Relaxed structures from a DFT study of Si(OEt)4 adsorbed on fluorinated anatase TiO2(101), with 5.2 terminal F and 5.2 bridging F per nm²

They can include metastable forms and reference structures, such as a clean host or a free molecule. Learned potentials proposed many of the starting structures, and made any amorphous part.

A slab (C8F24H20O88SiTi48), relaxed in r2SCAN+rVV10 with the first 42 atoms held:
189
Lattice="11.3252 0 0 0 10.2475 0 0 0 39" pbc="T T F"
F 3.767 3.546 5.002
F 7.538 3.544 5.002
F 11.314 3.545 5
F 1.879 8.669 5.002
F 5.65 8.667 5.001
F 9.429 8.669 5.001
F 3.764 1.224 6.089
F 7.542 1.224 6.09
F 11.317 1.224 6.089
F 1.877 6.347 6.089
F 5.652 6.347 6.089
F 9.429 6.348 6.089
Ti 3.766 3.128 6.697
Ti 7.542 3.128 6.697
Ti 11.317 3.127 6.695
Ti 1.878 8.25 6.697
Ti 5.652 8.25 6.696
Ti 9.428 8.251 6.696
O 1.878 3.411 6.979
O 5.653 3.412 6.982
O 9.428 3.411 6.98
O 3.765 8.535 6.982
O 7.541 8.535 6.98
O 11.316 8.536 6.98
O 3.765 4.921 7.495
O 7.541 4.921 7.494
O 11.316 4.92 7.494
O 1.878 10.044 7.495
O 5.653 10.044 7.493
O 9.428 10.045 7.494
Ti 3.766 0.142 7.724
Ti 7.541 0.141 7.724
Ti 11.317 0.142 7.724
Ti 1.879 5.265 7.725
Ti 5.654 5.265 7.725
Ti 9.43 5.266 7.725
O 3.767 1.957 8.402
O 7.542 1.957 8.403
O 11.316 1.958 8.403
O 1.879 7.081 8.402
O 5.655 7.081 8.403
O 9.43 7.081 8.403
O 1.878 4.925 9.567
O 5.654 4.925 9.568
O 9.429 4.925 9.567
O 3.767 10.049 9.568
O 7.54 10.049 9.568
O 11.316 10.049 9.567
Ti 3.767 1.676 10.265
Ti 7.542 1.675 10.265
Ti 11.316 1.676 10.264
Ti 1.879 6.801 10.265
Ti 5.655 6.8 10.265
Ti 9.428 6.8 10.265
O 1.879 2.019 10.468
O 5.654 2.019 10.468
O 9.429 2.019 10.469
O 3.767 7.144 10.468
O 7.542 7.144 10.469
O 11.316 7.143 10.468
O 3.767 3.509 11.024
O 7.542 3.509 11.025
O 11.317 3.509 11.025
O 1.879 8.633 11.024
O 5.654 8.632 11.027
O 9.429 8.633 11.025
Ti 1.879 3.855 11.22
Ti 5.654 3.855 11.221
Ti 9.429 3.855 11.221
Ti 3.767 8.979 11.222
Ti 7.542 8.98 11.224
Ti 11.316 8.979 11.221
O 3.768 0.589 11.908
O 7.542 0.589 11.909
O 11.317 0.589 11.907
O 1.879 5.713 11.906
O 5.654 5.712 11.906
O 9.429 5.713 11.907
O 1.881 3.556 13.094
O 5.655 3.554 13.095
O 9.429 3.555 13.095
O 3.765 8.679 13.095
O 7.542 8.68 13.097
O 11.317 8.678 13.094
Ti 3.768 0.286 13.775
Ti 7.542 0.284 13.778
Ti 11.317 0.286 13.774
Ti 1.879 5.412 13.774
Ti 5.655 5.411 13.775
Ti 9.428 5.411 13.775
O 1.881 0.634 13.977
O 5.655 0.635 13.979
O 9.43 0.633 13.979
O 3.766 5.757 13.976
O 7.542 5.757 13.978
O 11.316 5.76 13.974
O 3.768 2.122 14.54
O 7.543 2.122 14.539
O 11.317 2.122 14.536
O 1.879 7.245 14.54
O 5.654 7.246 14.534
O 9.428 7.246 14.539
Ti 1.88 2.461 14.745
Ti 5.655 2.462 14.748
Ti 9.43 2.46 14.747
Ti 3.768 7.581 14.749
Ti 11.316 7.583 14.748
Ti 7.541 7.582 14.754
O 1.875 4.348 15.428
O 5.653 4.349 15.43
O 9.432 4.347 15.43
O 3.772 9.467 15.43
O 7.539 9.47 15.436
O 11.319 9.47 15.428
O 1.878 2.194 16.606
O 5.66 2.195 16.611
O 9.43 2.191 16.609
O 3.775 7.309 16.61
O 7.534 7.309 16.609
O 11.314 7.313 16.609
Ti 1.876 4.036 17.259
Ti 5.656 4.039 17.263
Ti 9.427 4.033 17.261
Ti 7.543 9.149 17.269
Ti 3.769 9.155 17.262
Ti 11.32 9.159 17.259
O 3.766 4.37 17.508
O 7.542 4.372 17.506
O 11.314 4.364 17.517
O 1.881 9.486 17.509
O 5.657 9.479 17.531
O 9.431 9.49 17.509
O 3.768 0.757 18.003
O 11.324 0.756 18.021
O 1.875 5.881 18.024
O 9.43 5.879 18.033
O 7.542 0.749 18.051
O 5.654 5.878 18.056
Ti 1.884 1.036 18.314
Ti 5.655 1.038 18.318
Ti 9.432 1.033 18.322
Ti 3.761 6.156 18.327
Ti 7.544 6.156 18.345
Ti 11.313 6.161 18.324
F 1.883 2.94 18.904
F 9.415 2.938 18.909
F 5.662 2.95 18.905
F 7.574 8.046 18.905
F 3.74 8.06 18.908
F 11.319 8.066 18.905
F 1.908 0.619 20.011
F 9.481 0.61 20.012
F 5.595 0.658 20.017
F 3.732 5.725 20.022
F 7.564 5.7 20.031
F 11.317 5.751 20.024
H 5.535 7.487 20.635
H 9.513 8.251 21.016
H 7.566 1.486 21.369
H 4.228 9.464 21.465
H 0.2 9.65 21.534
O 6.83 8.678 21.626
H 0.576 7.921 21.663
C 5.664 7.859 21.655
H 6.612 3.727 21.881
C 9.846 8.41 22.049
H 5.381 2.465 22.072
H 3.558 7.934 22.057
C 4.422 8.601 22.102
C 11.319 8.738 22.095
H 5.846 6.993 22.299
C 7.397 1.797 22.405
C 6.32 2.853 22.469
H 9.637 7.488 22.606
O 9.108 9.495 22.612
H 8.349 2.18 22.789
Si 7.512 9.401 22.912
H 0.321 8.889 23.125
H 4.531 8.948 23.132
O 7.005 0.671 23.195
H 6.154 3.17 23.499
O 7.123 8.5 24.205
H 5.74 0.102 25.6
C 7.351 8.928 25.551
H 8.144 9.683 25.579
H 7.703 8.055 26.106
H 5.29 8.718 26.128
C 6.076 9.474 26.155
H 6.242 9.762 27.195

A slab (C8F24H20O88SiTi48), relaxed in r2SCAN+rVV10 with the first 42 atoms held:
189
Lattice="11.3252 0 0 0 10.2475 0 0 0 39" pbc="T T F"
F 3.767 3.546 5.002
F 7.538 3.544 5.002
F 11.314 3.545 5
F 1.879 8.669 5.002
F 5.65 8.667 5.001
F 9.429 8.669 5.001
F 3.764 1.224 6.089
F 7.542 1.224 6.09
F 11.317 1.224 6.089
F 1.877 6.347 6.089
F 5.652 6.347 6.089
F 9.429 6.348 6.089
Ti 3.766 3.128 6.697
Ti 7.542 3.128 6.697
Ti 11.317 3.127 6.695
Ti 1.878 8.25 6.697
Ti 5.652 8.25 6.696
Ti 9.428 8.251 6.696
O 1.878 3.411 6.979
O 5.653 3.412 6.982
O 9.428 3.411 6.98
O 3.765 8.535 6.982
O 7.541 8.535 6.98
O 11.316 8.536 6.98
O 3.765 4.921 7.495
O 7.541 4.921 7.494
O 11.316 4.92 7.494
O 1.878 10.044 7.495
O 5.653 10.044 7.493
O 9.428 10.045 7.494
Ti 3.766 0.142 7.724
Ti 7.541 0.141 7.724
Ti 11.317 0.142 7.724
Ti 1.879 5.265 7.725
Ti 5.654 5.265 7.725
Ti 9.43 5.266 7.725
O 3.767 1.957 8.402
O 7.542 1.957 8.403
O 11.316 1.958 8.403
O 1.879 7.081 8.402
O 5.655 7.081 8.403
O 9.43 7.081 8.403
O 1.878 4.925 9.567
O 5.654 4.925 9.567
O 9.428 4.925 9.567
O 3.766 10.049 9.568
O 7.54 10.048 9.568
O 11.316 10.048 9.567
Ti 3.767 1.676 10.264
Ti 7.542 1.675 10.264
Ti 11.316 1.676 10.264
Ti 1.879 6.8 10.265
Ti 5.654 6.801 10.265
Ti 9.429 6.8 10.265
O 1.879 2.018 10.468
O 5.654 2.019 10.468
O 9.429 2.018 10.469
O 3.766 7.144 10.468
O 7.542 7.143 10.469
O 11.317 7.143 10.468
O 3.767 3.509 11.024
O 7.541 3.509 11.024
O 11.316 3.508 11.024
O 1.879 8.633 11.026
O 5.654 8.632 11.027
O 9.429 8.632 11.026
Ti 1.879 3.854 11.222
Ti 5.654 3.854 11.219
Ti 9.429 3.854 11.221
Ti 3.766 8.979 11.222
Ti 7.542 8.978 11.223
Ti 11.316 8.979 11.221
O 3.769 0.589 11.907
O 7.541 0.589 11.908
O 11.317 0.588 11.906
O 1.879 5.713 11.906
O 5.654 5.712 11.906
O 9.429 5.712 11.907
O 1.88 3.555 13.093
O 5.654 3.554 13.094
O 9.428 3.554 13.094
O 3.765 8.68 13.097
O 7.542 8.679 13.097
O 11.316 8.679 13.095
Ti 3.767 0.285 13.775
Ti 7.542 0.285 13.775
Ti 11.317 0.287 13.774
Ti 1.878 5.409 13.774
Ti 5.654 5.412 13.773
Ti 9.429 5.41 13.774
O 1.881 0.632 13.976
O 5.655 0.635 13.979
O 9.429 0.632 13.977
O 3.765 5.758 13.977
O 7.542 5.757 13.977
O 11.317 5.761 13.975
O 3.768 2.122 14.537
O 7.542 2.122 14.54
O 11.317 2.121 14.534
O 1.879 7.245 14.542
O 5.654 7.245 14.533
O 9.428 7.245 14.541
Ti 1.88 2.457 14.749
Ti 5.655 2.461 14.743
Ti 9.43 2.458 14.748
Ti 11.316 7.585 14.746
Ti 3.766 7.581 14.751
Ti 7.541 7.58 14.752
O 1.875 4.342 15.426
O 9.434 4.344 15.427
O 5.654 4.351 15.429
O 3.772 9.471 15.434
O 7.54 9.469 15.434
O 11.32 9.474 15.431
O 1.879 2.185 16.608
O 5.652 2.195 16.61
O 9.432 2.188 16.609
O 3.776 7.312 16.611
O 7.529 7.31 16.612
O 11.314 7.32 16.607
Ti 1.877 4.033 17.258
Ti 5.654 4.041 17.26
Ti 9.43 4.035 17.259
Ti 7.543 9.15 17.262
Ti 3.769 9.153 17.262
Ti 11.318 9.158 17.262
O 3.768 4.37 17.504
O 7.541 4.376 17.5
O 11.316 4.353 17.519
O 1.883 9.484 17.519
O 5.657 9.483 17.531
O 9.43 9.488 17.513
O 3.77 0.753 18.03
O 7.543 0.753 18.026
O 11.319 0.754 18.039
O 1.87 5.885 17.986
O 9.437 5.881 18.009
O 5.652 5.867 18.097
Ti 1.884 1.033 18.329
Ti 5.658 1.042 18.311
Ti 9.429 1.035 18.324
Ti 3.759 6.154 18.336
Ti 7.548 6.151 18.345
Ti 11.319 6.158 18.316
F 1.892 2.938 18.906
F 5.67 2.949 18.896
F 9.411 2.94 18.907
F 3.776 8.053 18.913
F 7.559 8.05 18.914
F 11.311 8.061 18.907
F 1.89 0.61 20.024
F 9.417 0.617 20.021
F 5.66 0.682 20.025
F 0.01 5.74 20.014
F 3.607 5.697 20.009
F 7.651 5.69 20.022
H 5.719 8.633 20.712
H 5.588 4.497 20.916
H 2.829 8.081 21.22
H 1.075 7.919 21.427
H 4.783 3.045 21.529
H 8.004 7.95 21.517
H 7.257 2.831 21.694
C 5.892 8.311 21.742
C 5.399 3.903 21.812
O 5.546 6.925 21.795
C 2.029 7.987 21.956
H 7.587 9.6 22.012
C 7.333 8.545 22.139
H 2.247 5.851 22.216
C 6.71 3.445 22.415
H 5.215 8.893 22.379
H 2.019 8.892 22.566
H 7.334 4.302 22.677
O 4.625 4.671 22.729
C 2.238 6.762 22.822
Si 4.878 6.229 23.108
H 7.491 8.267 23.181
H 6.538 2.85 23.313
H 1.432 6.669 23.553
O 3.456 6.869 23.562
O 5.892 6.477 24.352
H 4.956 4.195 25.522
C 5.571 6.254 25.726
H 6.677 4.412 25.871
H 4.566 6.636 25.931
C 5.676 4.788 26.089
H 6.282 6.845 26.307
H 5.477 4.648 27.153

A slab (C8F24H20O88SiTi48), relaxed in r2SCAN+rVV10 with the first 42 atoms held:
189
Lattice="11.3252 0 0 0 10.2475 0 0 0 39" pbc="T T F"
F 3.767 3.546 5.002
F 7.538 3.544 5.002
F 11.314 3.545 5
F 1.879 8.669 5.002
F 5.65 8.667 5.001
F 9.429 8.669 5.001
F 3.764 1.224 6.089
F 7.542 1.224 6.09
F 11.317 1.224 6.089
F 1.877 6.347 6.089
F 5.652 6.347 6.089
F 9.429 6.348 6.089
Ti 3.766 3.128 6.697
Ti 7.542 3.128 6.697
Ti 11.317 3.127 6.695
Ti 1.878 8.25 6.697
Ti 5.652 8.25 6.696
Ti 9.428 8.251 6.696
O 1.878 3.411 6.979
O 5.653 3.412 6.982
O 9.428 3.411 6.98
O 3.765 8.535 6.982
O 7.541 8.535 6.98
O 11.316 8.536 6.98
O 3.765 4.921 7.495
O 7.541 4.921 7.494
O 11.316 4.92 7.494
O 1.878 10.044 7.495
O 5.653 10.044 7.493
O 9.428 10.045 7.494
Ti 3.766 0.142 7.724
Ti 7.541 0.141 7.724
Ti 11.317 0.142 7.724
Ti 1.879 5.265 7.725
Ti 5.654 5.265 7.725
Ti 9.43 5.266 7.725
O 3.767 1.957 8.402
O 7.542 1.957 8.403
O 11.316 1.958 8.403
O 1.879 7.081 8.402
O 5.655 7.081 8.403
O 9.43 7.081 8.403
O 1.878 4.925 9.568
O 5.653 4.925 9.567
O 9.428 4.925 9.567
O 3.766 10.049 9.567
O 7.54 10.048 9.567
O 11.316 10.049 9.567
Ti 3.766 1.676 10.264
Ti 7.541 1.676 10.264
Ti 11.316 1.676 10.264
Ti 1.878 6.8 10.265
Ti 5.654 6.8 10.265
Ti 9.428 6.8 10.265
O 1.878 2.019 10.468
O 5.653 2.019 10.468
O 9.428 2.019 10.468
O 3.766 7.143 10.468
O 7.541 7.143 10.469
O 11.316 7.143 10.468
O 3.765 3.509 11.024
O 7.541 3.509 11.024
O 11.316 3.509 11.025
O 1.878 8.633 11.024
O 5.653 8.632 11.026
O 9.428 8.633 11.025
Ti 1.878 3.855 11.222
Ti 5.653 3.854 11.221
Ti 9.428 3.854 11.222
Ti 3.766 8.979 11.221
Ti 7.541 8.979 11.222
Ti 11.316 8.979 11.221
O 3.765 0.589 11.906
O 7.541 0.59 11.907
O 11.316 0.589 11.907
O 1.878 5.712 11.907
O 5.653 5.712 11.906
O 9.429 5.712 11.907
O 1.878 3.555 13.095
O 5.654 3.554 13.093
O 9.427 3.554 13.095
O 3.764 8.679 13.094
O 7.541 8.681 13.095
O 11.317 8.679 13.094
Ti 3.766 0.287 13.774
Ti 7.54 0.286 13.775
Ti 11.315 0.286 13.774
Ti 1.878 5.41 13.775
Ti 5.653 5.41 13.774
Ti 9.427 5.409 13.775
O 1.878 0.633 13.978
O 5.653 0.635 13.975
O 9.428 0.634 13.977
O 3.765 5.759 13.976
O 7.54 5.756 13.978
O 11.316 5.758 13.977
O 3.765 2.121 14.538
O 7.541 2.122 14.54
O 11.316 2.121 14.537
O 1.877 7.245 14.54
O 5.653 7.245 14.535
O 9.428 7.245 14.534
Ti 1.878 2.459 14.749
Ti 5.653 2.46 14.748
Ti 9.428 2.459 14.749
Ti 3.766 7.583 14.747
Ti 7.54 7.582 14.75
Ti 11.315 7.582 14.747
O 1.879 4.345 15.43
O 5.649 4.345 15.427
O 9.433 4.346 15.429
O 3.772 9.471 15.429
O 7.538 9.472 15.433
O 11.313 9.47 15.429
O 1.875 2.189 16.61
O 5.652 2.19 16.61
O 9.429 2.19 16.612
O 3.768 7.315 16.607
O 7.542 7.312 16.604
O 11.307 7.313 16.609
Ti 1.878 4.033 17.262
Ti 5.656 4.039 17.261
Ti 9.426 4.033 17.261
Ti 3.765 9.157 17.26
Ti 7.541 9.15 17.263
Ti 11.314 9.157 17.259
O 3.765 4.363 17.513
O 7.542 4.37 17.497
O 11.315 4.367 17.511
O 1.877 9.494 17.502
O 5.654 9.481 17.529
O 9.428 9.488 17.518
O 3.766 0.755 18.027
O 7.539 0.753 18.032
O 11.314 0.753 18.04
O 1.879 5.878 18.024
O 5.652 5.884 18.02
O 9.428 5.875 18.049
Ti 1.878 1.033 18.324
Ti 5.654 1.039 18.319
Ti 9.425 1.035 18.328
Ti 3.767 6.156 18.323
Ti 7.544 6.156 18.341
Ti 11.317 6.156 18.326
F 1.876 2.935 18.909
F 5.664 2.947 18.904
F 9.424 2.942 18.907
F 7.56 8.048 18.906
F 0.012 8.06 18.906
F 3.737 8.061 18.905
F 1.887 0.6 20.019
F 5.639 0.644 20.023
F 9.417 0.631 20.028
F 0.013 5.728 20.019
F 3.771 5.73 20.016
F 7.492 5.663 20.008
H 5.732 8.065 20.586
H 10.452 8.633 21.119
H 9.352 4.627 21.442
H 3.791 9.24 21.572
C 5.69 8.24 21.668
H 8.832 2.962 21.764
O 8.792 7.691 21.805
H 3.686 7.505 21.924
H 6.27 9.149 21.866
C 4.257 8.414 22.115
C 10.026 8.364 22.087
C 9.038 3.933 22.222
H 6.967 4.557 22.239
O 6.277 7.118 22.324
H 11.188 6.565 22.351
H 9.811 9.29 22.628
H 9.864 3.812 22.926
C 7.806 4.449 22.934
C 10.994 7.503 22.871
Si 7.771 7.174 22.968
H 0.617 8.033 22.995
H 4.211 8.633 23.182
O 8.072 5.7 23.57
H 7.5 3.756 23.721
H 10.6 7.275 23.863
O 7.934 8.232 24.192
H 5.527 7.305 25.111
H 5.661 9.052 25.371
C 7.528 7.991 25.539
C 6.025 8.077 25.7
H 7.894 7.01 25.858
H 8.023 8.751 26.149
H 5.749 7.941 26.748

A slab (C8F24H20O88SiTi48), relaxed in r2SCAN+rVV10 with the first 42 atoms held:
189
Lattice="11.3252 0 0 0 10.2475 0 0 0 39" pbc="T T F"
F 3.767 3.546 5.002
F 7.538 3.544 5.002
F 11.314 3.545 5
F 1.879 8.669 5.002
F 5.65 8.667 5.001
F 9.429 8.669 5.001
F 3.764 1.224 6.089
F 7.542 1.224 6.09
F 11.317 1.224 6.089
F 1.877 6.347 6.089
F 5.652 6.347 6.089
F 9.429 6.348 6.089
Ti 3.766 3.128 6.697
Ti 7.542 3.128 6.697
Ti 11.317 3.127 6.695
Ti 1.878 8.25 6.697
Ti 5.652 8.25 6.696
Ti 9.428 8.251 6.696
O 1.878 3.411 6.979
O 5.653 3.412 6.982
O 9.428 3.411 6.98
O 3.765 8.535 6.982
O 7.541 8.535 6.98
O 11.316 8.536 6.98
O 3.765 4.921 7.495
O 7.541 4.921 7.494
O 11.316 4.92 7.494
O 1.878 10.044 7.495
O 5.653 10.044 7.493
O 9.428 10.045 7.494
Ti 3.766 0.142 7.724
Ti 7.541 0.141 7.724
Ti 11.317 0.142 7.724
Ti 1.879 5.265 7.725
Ti 5.654 5.265 7.725
Ti 9.43 5.266 7.725
O 3.767 1.957 8.402
O 7.542 1.957 8.403
O 11.316 1.958 8.403
O 1.879 7.081 8.402
O 5.655 7.081 8.403
O 9.43 7.081 8.403
O 1.877 4.925 9.568
O 5.653 4.925 9.568
O 9.428 4.924 9.567
O 3.766 10.049 9.567
O 7.54 10.048 9.567
O 11.316 10.049 9.567
Ti 3.765 1.676 10.265
Ti 7.541 1.676 10.264
Ti 11.316 1.676 10.264
Ti 1.879 6.8 10.265
Ti 5.654 6.8 10.265
Ti 9.429 6.8 10.265
O 1.878 2.019 10.468
O 5.653 2.019 10.469
O 9.428 2.019 10.469
O 3.766 7.143 10.467
O 7.541 7.143 10.468
O 11.317 7.142 10.469
O 3.765 3.508 11.025
O 7.541 3.509 11.024
O 11.316 3.509 11.025
O 1.879 8.633 11.024
O 5.653 8.632 11.026
O 9.429 8.633 11.024
Ti 1.878 3.855 11.222
Ti 5.653 3.854 11.222
Ti 9.428 3.855 11.221
Ti 3.766 8.979 11.22
Ti 7.541 8.979 11.222
Ti 11.317 8.978 11.222
O 3.765 0.589 11.906
O 7.541 0.588 11.907
O 11.316 0.589 11.907
O 1.882 5.713 11.907
O 5.653 5.712 11.907
O 9.429 5.713 11.906
O 1.877 3.555 13.095
O 5.652 3.555 13.094
O 9.426 3.556 13.094
O 3.766 8.679 13.096
O 7.542 8.678 13.095
O 11.316 8.678 13.093
Ti 3.764 0.287 13.775
Ti 7.54 0.286 13.775
Ti 11.315 0.285 13.774
Ti 1.879 5.41 13.775
Ti 5.655 5.409 13.774
Ti 9.43 5.412 13.774
O 1.877 0.633 13.978
O 5.653 0.633 13.976
O 9.428 0.635 13.977
O 3.767 5.758 13.98
O 7.541 5.757 13.977
O 11.318 5.757 13.974
O 3.764 2.122 14.534
O 7.539 2.121 14.539
O 11.315 2.121 14.54
O 1.88 7.246 14.537
O 5.654 7.245 14.539
O 9.429 7.245 14.536
Ti 1.876 2.459 14.75
Ti 9.428 2.461 14.745
Ti 3.767 7.585 14.746
Ti 7.542 7.583 14.749
Ti 5.652 2.456 14.751
Ti 11.317 7.581 14.751
O 1.878 4.347 15.432
O 5.657 4.343 15.429
O 9.435 4.351 15.429
O 3.767 9.475 15.433
O 7.54 9.469 15.429
O 11.314 9.465 15.426
O 1.885 2.19 16.61
O 5.64 2.185 16.611
O 9.421 2.196 16.605
O 3.764 7.318 16.609
O 7.544 7.313 16.61
O 11.318 7.308 16.608
Ti 1.881 4.029 17.262
Ti 5.658 4.03 17.258
Ti 9.431 4.034 17.26
Ti 3.763 9.161 17.264
Ti 7.539 9.159 17.262
Ti 11.315 9.159 17.259
O 3.77 4.362 17.513
O 7.545 4.367 17.508
O 11.32 4.361 17.52
O 1.88 9.491 17.511
O 5.65 9.499 17.512
O 9.426 9.477 17.516
O 7.545 0.756 18.018
O 11.306 0.763 17.978
O 1.883 5.876 18.032
O 5.657 5.877 18.021
O 9.432 5.878 18.04
O 3.76 0.745 18.094
Ti 1.872 1.036 18.337
Ti 5.657 1.033 18.342
Ti 9.432 1.033 18.315
Ti 3.771 6.157 18.313
Ti 7.543 6.159 18.324
Ti 11.321 6.157 18.33
F 1.896 2.935 18.913
F 5.673 2.939 18.908
F 9.422 2.936 18.905
F 0 8.063 18.907
F 3.785 8.059 18.901
F 7.527 8.062 18.908
F 1.697 0.585 20.007
F 5.731 0.608 20.032
F 9.451 0.608 20.011
F 0.006 5.736 20.026
F 7.527 5.734 20.019
F 3.782 5.757 20.016
H 3.762 9.678 21.008
H 4.643 3.362 21.1
H 0.695 2.902 21.197
H 2.666 8.313 21.281
H 10.265 2.789 21.44
C 3.311 9.044 21.778
O 3.474 1.899 21.883
C 11.23 2.835 21.948
H 4.99 7.709 21.916
C 4.263 3.078 22.084
H 2.606 4.461 22.067
H 0.097 0.697 22.217
H 11.258 3.744 22.551
C 4.39 8.343 22.574
O 2.466 9.832 22.606
H 5.12 2.829 22.718
C 3.469 4.216 22.688
C 0.096 1.611 22.82
H 4.099 5.105 22.763
Si 2.745 1.104 23.107
H 5.052 9.068 23.052
H 3.948 7.714 23.349
H 10.608 1.531 23.546
O 1.308 1.7 23.57
H 3.115 3.959 23.688
O 3.735 1.243 24.387
H 2.392 9.351 25.434
C 3.353 1.012 25.744
H 4.114 9.245 25.823
H 2.425 1.552 25.955
C 3.19 9.783 26.04
H 4.144 1.443 26.362
H 2.942 9.636 27.093

The free adsorbate (C8H20O4Si), relaxed in r2SCAN+rVV10:
33
C8H20O4Si
Si 0.226 -0.352 -0.125
C 4.055 -0.761 -1.032
C 2.649 -1.273 -0.827
O 1.81 -0.182 -0.443
H 4.439 -0.319 -0.112
H 4.072 0 -1.812
H 4.716 -1.577 -1.328
H 2.628 -2.042 -0.046
H 2.259 -1.721 -1.747
C -1.245 -0.217 3.097
C 0.07 -0.709 2.536
O -0.107 -1.214 1.21
H -1.116 0.123 4.126
H -1.623 0.613 2.5
H -1.984 -1.02 3.089
H 0.814 0.096 2.538
H 0.467 -1.531 3.137
C -0.907 3.431 -0.332
C -0.137 2.221 -0.804
O -0.353 1.149 0.116
H -1.974 3.211 -0.287
H -0.575 3.729 0.663
H -0.754 4.268 -1.015
H -0.47 1.918 -1.804
H 0.935 2.436 -0.86
C -2.845 -0.803 -1.253
C -1.705 -1.795 -1.345
O -0.432 -1.148 -1.378
H -2.806 -0.097 -2.084
H -3.803 -1.326 -1.289
H -2.797 -0.239 -0.32
H -1.733 -2.491 -0.5
H -1.775 -2.378 -2.266
